Calculated properties

Sc5IrNi4 [P4/mmm]
functional: MACE-MPA-0 (machine-learned potential)
energy of formation: -0.61 eV per atom

Co2HfSiGe [Cmcm]
functional: SevenNet-l3i5 (machine-learned potential)
energy of formation: -0.63 eV per atom

Mg$_5$Pd$_4$In$_4$ [I4/m]
functional: vdW-DF2
remark: doubtful: it includes the strain energy of another functional's geometry
energy of formation: -0.33 eV per atom

W$_2$Si [Fddd]
functional: DFT (r2SCAN)
energy of formation: -0.16 eV per atom

LaLu$_5$N$_6$ [C2/m]
functional: DFT (r2SCAN)
energy of formation: -1.92 eV per atom

NiTa$_2$Se$_6$ [C2/m]
functional: r²SCAN+rVV10
remark: doubtful: it includes the strain energy of another functional's geometry
energy of formation: -0.75 eV per atom

Sn$_2$Ge$_5$Se$_5$Te$_2$ [Imm2]
functional: vdW-DF-C09
remark: doubtful: it includes the strain energy of another functional's geometry
energy of formation: -0.28 eV per atom

Ti$_2$RuNiBi$_2$ [I$\bar{4}$2d]
functional: DFT (r2SCAN)
energy of formation: -0.36 eV per atom

Sr3As2 [P-3m1]
functional: PET-OMat-S (machine-learned potential)
remark: doubtful: it relaxed to a cell whose proportions differ from the given one's by over 8%
energy of formation: -1.09 eV per atom
observed: Sr3As2 (phase not stated): formation enthalpy -147.3 kcal/mol (298 K)

SrInN [P4/nmm]
functional: DFT (r2SCAN)
energy of formation: -0.61 eV per atom

Mg$_4$Rh$_2$Ag$_3$ [P$\bar{3}$m1]
functional: DFT (LDA)
remark: doubtful: it includes the strain energy of another functional's geometry
energy of formation: -0.31 eV per atom

FrAgSnF$_6$ [P312]
functional: SOGGA
energy of formation: -2.25 eV per atom

AsSeCl [P3m1], sheet, 1 layer
functional: HSE06+D3(BJ)
remark: doubtful: it includes the strain energy of another functional's geometry
energy of formation: -0.26 eV per atom

Pb5MgTeSe3S2 [I4mm]
functional: PET-OMat-S (machine-learned potential)
energy of formation: -0.59 eV per atom

Sr3Mg2 [P4/mmm]
functional: MS-PBEl
remark: doubtful: it includes the strain energy of another functional's geometry
energy of formation: -0.02 eV per atom

ReI3 [P21/m]
functional: hybrid DFT (HSE06)
remark: doubtful: it includes the strain energy of another functional's geometry
energy of formation: -0.19 eV per atom
observed: ReI3 (phase not stated): formation enthalpy -10 kJ/mol (single crystal, 298 K)